DFT results

Calculations on orthorhombic Cd1 Pb3 Se1 Te3 in Amm2, no. 38 with PET-OMat-S (machine-learned potential) yield a bulk modulus B<sub>0</sub> of 35 GPa.
Calculations on the (010) surface of orthorhombic Hg4 Mg1 Se1 Te4 in Imm2, no. 44 (6.8 Å thick film) with HSE06 yield a computed electronic band gap of 1.2 eV.
Calculations on orthorhombic Al3 Hf1 Ni1 Pt2 Zr2 in Amm2, no. 38 with HSEsol yield a mean atomic volume of 17 A^3/atom.
Calculations on the neutral point defect v<sub>Mo</sub> in triclinic Mo1 Ti5 in P-1, no. 2 (supercell size: 36 atoms, chemical potential limit: Mo-rich) with r2SCAN+SOC (remark: doubtful: it includes the strain energy of another functional's geometry) yield a formation energy E<sub>f</sub> of 2.5 eV.
With MACE-MPA-0 (machine-learned potential), we obtain for Lu substituting for Ba in Na3Ba3SbBi2 in P31m (1 in 9) a substitution energy of 1.4 eV.
With PET-OMat-S (machine-learned potential), we obtain for the point defect Cl<sub>S</sub> in rhombohedral S1 Se3 Te1 Zn5 in R3m, no. 160 (site fraction 1/4) a substitution energy of 0.3 eV.
With HSE06+D3, we obtain for the neutral point defect Hf<sub>Pt</sub> in trigonal Hf1 Pt1 S6 Ti1 in P3m1, no. 156 (cell size N<sub>atoms</sub> = 36) an average outward relaxation of the first-neighbor shell around the defect of 0.163 Å and a displacement d<sub>max</sub> of the most displaced host atom of 0.240 Å.
With r2SCAN, we obtain for the (110) surface of Nb2Au3 in I4/mmm (6.1 Å film) a workfunction of 4.5 eV.
Calculations on the point defect Sn<sub>Ni</sub> (site 1 of 2) in rhombohedral Ir1 Mg1 Ni2 O6 in R3, no. 146 (site fraction 1/8) with r2SCAN+rVV10 (remark: doubtful) yield a total spin magnetic moment of the cell of 4 μB and a highest spin moment of any atom of 1.411 μB.
With PBEsol, we obtain for the (100) surface of tetragonal Pd1 Ti2 Zn1 in I4/mmm, no. 139 (3.8 Å thick film) a computed electronic band gap of 0.0 eV.
Calculations on tetragonal Cr1 Mo4 Nb1 in P4/mmm, no. 123 with MACE-MPA-0 (machine-learned potential) (remark: without LO-TO splitting) yield a top zone-centre optical mode of 272 cm⁻¹.
Calculations on a neutral As interstitial in In3GaAs4 in P-4m2 (32-atom cell) with HSE06 yield a computed HOMO-LUMO gap of 0.000 eV and a highest spin moment of any atom of 0.196 μB.
Calculations on a sheet of tetragonal Pd5 Sn1 Te2 in I4/mmm, no. 139 (2-layer) with optB88-vdW yield an electronic density of states near the Fermi level (within about 0.2 eV) of 0.397 states/eV per atom.
Calculations on tetragonal As1 Pd4 in P-42<sub>1</sub>c, no. 114 with PET-OMat-S (machine-learned potential) yield a C<sub>44</sub> of 31.20 GPa, a Poisson's ratio (Voigt–Reuss–Hill average) of 0.388, a polycrystalline longitudinal elastic wave velocity v<sub>l</sub> of 4.267 km s⁻¹, a speed of sound (shear waves, polycrystal) of 1.827 km s⁻¹ and a Debye temperature Θ<sub>D</sub> from the average sound velocity of 244.5 K.
Calculations on Au substituting for Pt in Zr2PtNi2 in P4/mbm (1 in 6) with LDA (remark: doubtful: it includes the strain energy of another functional's geometry) yield a substitution energy of 0.7 eV.
Calculations on monoclinic Cu1 Ir1 S2 in C2/m, no. 12 with optB86b-vdW yield a computed electronic band gap of 0.3 eV.
With vdW-DF3-opt1, we obtain for a neutral Sb vacancy (8-fold site) in BaCaZnSb2 in Cmc21 (30-atom cell) a computed widest band gap in the vicinity of the Fermi level of 0.361 eV and a computed HOMO-LUMO gap of 0.000 eV.
With PBEsol, we obtain for MnCoCuNi in Pmmm an electronic density of states near the Fermi level (within about 0.4 eV) of 1.140 states/eV per atom, a DOS spin polarization near E<sub>F</sub> of 0.07 %, a highest spin moment of any atom of 2.916 μB and an enthalpy of mixing ΔH<sub>mix</sub> from the P4/mmm end members MnCo<sub>2</sub>Ni and MnCu<sub>2</sub>Ni of 38.59 meV atom⁻¹.
Calculations on hexagonal B4 Rh3 Sc1 in P6<sub>3</sub>/m, no. 176 with r2SCAN+SOC yield an electronic density of states near the Fermi level (within about 0.4 eV) of 0.172 states/eV per atom.
With PBEsol, we obtain for the (100) surface of tetragonal Ge2 Ni2 Sc1 in I4/mmm, no. 139 (7.7 Å thick film) an electronic density of states near the Fermi level (within about 0.2 eV) of 0.785 states/eV per atom.
Calculations on the point defect Cu<sub>Ga</sub> in tetragonal Ga1 In1 La2 in P4/mmm, no. 123 (site fraction 1/8) with MACE-MPA-0 (machine-learned potential) yield a substitution energy of 0.9 eV.
With HSE06, we obtain for the (10-10) surface of hexagonal Al1 Ca1 Mg1 in P-62m, no. 189 (13.5 Å thick film) (remark: doubtful) an electronic density of states near the Fermi level (within about 0.2 eV) of 0.462 states/eV per atom.
Calculations on trigonal Ce2 O2 S1 in P-3m1, no. 164 with r2SCAN yield a magnetization M of 0.4 Bohr magnetons per atom.
Calculations on rhombohedral Al1 Mg2 O6 Sb1 in R3, no. 146 with r2SCAN yield an effective mass of electrons of 0.41 m₀.